{"compound": "Al4 As1 Sb3", "space_group": "P-43m", "method": "GGA-PBE", "density [g/cm³]": 3.996, "mean distance to the nearest neighbour [Å]": 2.594, "lattice constant a [Å]": 6.107, "mean distance from Sb to its 4 nearest neighbours [Å]": 2.681, "mean distance from As to its 4 nearest neighbours [Å]": 2.542}
{"compound": "Bi2Sb2PO4Cl", "space_group": "Cm", "method": "GGA-PBE", "density [g/cm³]": 6.975, "mean distance to the nearest neighbour [Å]": 2.308, "lattice constant a [Å]": 12.61, "lattice constant b [Å]": 3.790, "lattice constant c [Å]": 8.090, "β of the conventional cell [°]": 102.7}
{"compound": "Nb4P4Se3S", "space_group": "C2", "method": "GGA-PBEsol", "density [g/cm³]": 6.335, "mean distance to the nearest neighbour [Å]": 2.487, "lattice constant a [Å]": 5.881, "lattice constant b [Å]": 12.25, "lattice constant c [Å]": 5.880, "β of the conventional cell [°]": 108.8}
{"compound": "Co6 Si6 Zr1", "space_group": "P6/mmm", "method": "DFT-LDA", "density [g/cm³]": 6.853, "mean distance to the nearest neighbour [Å]": 2.331, "lattice constant a [Å]": 4.812, "lattice constant c [Å]": 7.409, "mean distance from Si to its 6 nearest neighbours [Å]": 2.368}
{"compound": "HfTi5Cr2N8", "space_group": "I4/mmm", "method": "r2SCAN meta-GGA", "remark": "not the ground state", "density [g/cm³]": 6.763, "mean distance to the nearest neighbour [Å]": 2.076, "lattice constant a [Å]": 4.278, "lattice constant c [Å]": 17.01, "mean distance from Ti to its 6 nearest neighbours [Å]": 2.138, "mean distance from Hf to its 6 nearest neighbours [Å]": 2.154}
{"compound": "Al2In2Sb3N", "space_group": "Cmm2", "method": "GGA-PBE", "density [g/cm³]": 5.185, "mean distance to the nearest neighbour [Å]": 2.334, "lattice constant a [Å]": 8.478, "lattice constant b [Å]": 8.647, "lattice constant c [Å]": 5.792, "mean distance from In to its nearest neighbour [Å]": 2.365}
{"compound": "Rh1 Ru3", "space_group": "Pm-3m", "method": "GGA-PBEsol", "density [g/cm³]": 12.60, "mean distance to the nearest neighbour [Å]": 2.665, "lattice constant a [Å]": 3.769, "mean distance from Ru to its 12 nearest neighbours [Å]": 2.665, "mean distance from Rh to its 12 nearest neighbours [Å]": 2.665}
{"compound": "Al2 In2 S3 Se3", "space_group": "C2", "method": "GGA-PBEsol", "density [g/cm³]": 4.850, "mean distance to the nearest neighbour [Å]": 2.470, "lattice constant a [Å]": 11.18, "lattice constant b [Å]": 6.527, "lattice constant c [Å]": 6.838, "β of the conventional cell [°]": 122.2}
{"compound": "Be2Zn6S6TeSe", "space_group": "Pm", "method": "GGA-PBEsol", "density [g/cm³]": 4.333, "mean distance to the nearest neighbour [Å]": 2.294, "lattice constant a [Å]": 6.560, "lattice constant b [Å]": 3.790, "lattice constant c [Å]": 12.66, "β of the conventional cell [°]": 100.0}
{"compound": "Al2 As3 Ga1 In3 P3", "space_group": "P31m", "method": "GGA-PBE", "density [g/cm³]": 4.362, "mean distance to the nearest neighbour [Å]": 2.501, "lattice constant a [Å]": 7.120, "lattice constant c [Å]": 6.814, "mean distance from Ga to its 4 nearest neighbours [Å]": 2.485, "mean distance from Al to its 4 nearest neighbours [Å]": 2.470}
{"compound": "Li5 Na3 Se4", "space_group": "P-43m", "method": "GGA-PBE", "density [g/cm³]": 2.692, "mean distance to the nearest neighbour [Å]": 2.722, "lattice constant a [Å]": 6.373, "mean distance from Li to its 4 nearest neighbours [Å]": 2.737, "mean distance from Na to its 4 nearest neighbours [Å]": 2.800}
{"compound": "C3 Ge2 Pb1 Si3 Sn3", "space_group": "Cm", "method": "r2SCAN meta-GGA", "density [g/cm³]": 5.759, "mean distance to the nearest neighbour [Å]": 2.135, "lattice constant a [Å]": 17.66, "lattice constant b [Å]": 3.422, "lattice constant c [Å]": 8.241, "β of the conventional cell [°]": 106.2}